| Formula | Symmetry | Case | Theory | Result |
|---|---|---|---|---|
| Ga4NAs3 | Cm | - | r2SCAN | unit cell dimension a 12.59 angstrom; lattice parameter b 3.819 angstrom; lattice parameter c 6.607 angstrom; D_calc 5.508 g/cm^3; nearest-neighbor distance averaged over all atoms 2.208 angstrom; interaxial angle β in the conventional cell 100.6 ° |
| GeIn2S4 | I-4m2, no. 119 | using the GeBi2S4 cell parameters | optB88-vdW | N(E) within ~0.2 eV of EF 0.255 states/eV per atom |
| Ag2GeSSe2 | Cmc21, no. 36 | under biaxial strain of +2.4% in the (001) plane, other dimensions fixed | r2SCAN | strain energy 8.888 meV atom⁻¹; average in-plane normal stress (+ tensile, − compressive) 2.394 GPa |
| cesium magnesium germanide (Cs2MgGe) | Cmcm, no. 63 | - | MACE-MPA-0 (machine-learned potential) | formation energy 0.0 eV atom⁻¹ |